Calculated properties

formula; symmetry; method; result
Fr2Np2O7; C2/m; r2SCAN; atomic volume 20 Å3/atom
orthorhombic Ba₂Pd₅Sn₄; #69; r2SCAN; N(EF) with SOC 0.59 per eV per atom